rhombohedral Ga5N3P2 (space group #160), neutral P_{Ga} center (site 3 of 5), 30-atom cell, from the pure elements by HSE06 (remark: doubtful: it includes the strain energy of another functional's geometry) -> formation energy 1.61 eV
SrMnF6 (space group R-3m), S substituting for F, 1 in 24 by PBEsol (remark: doubtful: the cell isn't fully relaxed) -> substitution energy 4.83 eV
tetragonal ordered Sr3In0.5Al0.5 (space group #139), (100)-oriented surface, 14.3 Å film by LDA (remark: doubtful: it includes the strain energy of another functional's geometry) -> surface energy 0.63 J/m2
triclinic Pd5Ti2 (space group #2) by r2SCAN -> density of states within about 0.4 eV of the Fermi level 0.671 states/eV per atom
orthorhombic Ni4TiHf2Si4 (space group #71), neutral V_{Ni} center, 33-atom cell, from the pure elements by PBEsol -> formation energy 2.05 eV
tetragonal Zn2Rh4TiGe (space group #123), Pb_{Ge} center, 1 in 4 by r2SCAN -> density of states within about 0.4 eV of the Fermi level 0.338 states/eV per atom
La2O (space group P4/mmm), C substituting for O, 1 in 8 by r2SCAN -> substitution energy 5.68 eV
PtGaSi (space group P4/nmm), (101) surface, 10.1 Å film by rev-vdW-DF2 (remark: doubtful) -> density of states within about 0.2 eV of the Fermi level 0.468 states/eV per atom